First-principles data

* YRh7 (space group No. 225), substitutional Ru impurity at the Rh site (RuRh) (next to 12 Rh), 1 in 28: DFT-r2SCAN a 7.798 Å, average of the 12 shortest interatomic distances from the doping site 2.743 Å, volumetric strain based on volume per atom -0.091 %
* W4C3 (space group No. 139), substitutional Si impurity at the C site (SiC) (site 2 of 2), 1 in 15: DFT-r2SCAN a 4.367 Å, unit cell dimension c 8.527 Å, average of the 6 shortest interatomic distances from the doping site 2.387 Å, volumetric strain based on volume per atom 2.897 %
* In3AsSSe2 (space group No. 31): DFT-r2SCAN a 4.144 Å, b lattice parameter 16.66 Å, unit cell dimension c 5.939 Å
* LaAlB2O6 (space group No. 148), substitutional S impurity at the O site (SO), 4.17% S: DFT-HSE06 a 4.815 Å, unit cell dimension c 16.12 Å, average distance from the dopant atom to the nearest neighboring atom 1.802 Å, volumetric strain based on volume per atom 3.011 %
* AuHS (space group Aem2): HSE06+D3 a 4.838 Å, b lattice parameter 7.199 Å, unit cell dimension c 6.395 Å, D_calc 6.860 g/cc, mean NN distance 1.667 Å, average layer spacing d_avg 4.838 Å
* Pt2AgS3 (space group No. 164): DFT-r2SCAN a 7.097 Å, unit cell dimension c 5.153 Å
* LuMn4Al8 (space group C2/m), Sn substituting for Al (14-fold site), 1 in 16: DFT-r2SCAN a 10.04 Å, b lattice parameter 8.731 Å, unit cell dimension c 4.895 Å, average of the 14 shortest interatomic distances from the doping site 2.897 Å, volumetric strain based on volume per atom 1.707 %
* RhPtGe2 (space group Pmn21), Co substituting for Rh, 1 in 8: DFT-r2SCAN a 3.624 Å, b lattice parameter 5.532 Å, unit cell dimension c 6.227 Å, average of the 10 shortest interatomic distances from the doping site 2.669 Å, volumetric strain based on volume per atom -0.808 %